First-principles data

In4AlP2Sb3 [Cm], (010) surface, 6.5 Å film by DFT-HSE06 → electron affinity χ 4.37 eV
GeO₂ (germania) [No. 33], (100) surface plane, t_film = 5.2 Å by HSEsol → electron affinity χ 3.97 eV
PdSnSe4 [P2/m], sheet, 2 layers by r2SCAN+D3(BJ) → electron affinity χ 5.18 eV
SiAsS [P-1], sheet, 1 layer by HLE17 → electron affinity χ 4.61 eV
LuFrS₂ [No. 194], (112̄0) surface plane, t_film = 7.9 Å by DFT-r2SCAN → electron affinity χ 1.46 eV
ZrRb₂Cl₄Br₂ [No. 87], (101) surface plane, t_film = 11.9 Å by DFT (LDA) → electron affinity χ 3.66 eV
TaNaOCl₄ [No. 12], 2D form, 1-layer by rev-vdW-DF2 → electron affinity χ 5.19 eV
AgP₃O₈ [No. 12], (110) surface plane, t_film = 8.2 Å by HISS → electron affinity χ 2.17 eV
SnAlO₃ [No. 162], (101̄0) surface plane, t_film = 8.6 Å by DFT-PBEsol → electron affinity χ 5.06 eV
GaTeSiAs [No. 156], 2D form, 1-layer by r2SCAN+D3(BJ) (remark: doubtful) → electron affinity χ 4.10 eV
SnBeSb₂ [No. 122], (110) surface plane, t_film = 10.7 Å by DFT-HSE06 → electron affinity χ 4.44 eV
Th₂N₂S [No. 164], (112̄0) surface plane, t_film = 15.9 Å by HISS+SOC → electron affinity χ 1.70 eV
Zn₂HgMgS₄ [No. 160], (112̄0) surface plane, t_film = 5.9 Å by HSEsol → electron affinity χ 3.50 eV
ordered Mg₀.₅Cd₀.₅Se [No. 8], (010) surface plane, t_film = 4.3 Å by DFT-PBEsol → electron affinity χ 3.65 eV
CdSbO₂F [No. 11], 2D form, 2-layer-thick film by HSE06+D3 → electron affinity χ 3.71 eV
Zr₂N₂O [No. 12], (100) surface plane, t_film = 15.6 Å by BLYP → electron affinity χ 2.26 eV
Pb₆Se₅ [No. 12], (010) surface plane, t_film = 6.3 Å by DFT-PBEsol → electron affinity χ 4.75 eV
SrBaSi [No. 62], (100) surface plane, t_film = 12.6 Å by r2SCAN+SOC → electron affinity χ 1.50 eV
Zn₃HgSTe₃ [No. 156], (112̄0) surface plane, t_film = 6.4 Å by DFT-PBEsol → electron affinity χ 3.72 eV
NbZnF₆ [No. 148], (112̄0) surface plane, t_film = 10.5 Å by DFT-HSE06 → electron affinity χ 4.14 eV
B-tantala, (001) surface plane, t_film = 13.4 Å by DFT-HSE06 → electron affinity χ 5.47 eV [measured: Ta2O5 (phase not stated): electron affinity = 3.3 eV]
SnPb₂S₂Se [No. 164], (101̄0) surface plane, t_film = 10.9 Å by DFT-PBEsol → electron affinity χ 4.10 eV
Ag₂GeSbS₄ [No. 31], (110) surface plane, t_film = 10.3 Å by DFT-HSE06 → electron affinity χ 3.27 eV
In2Sb4Se4Te5 [Cm], sheet, 2 layers by optB86b-vdW → electron affinity χ 4.98 eV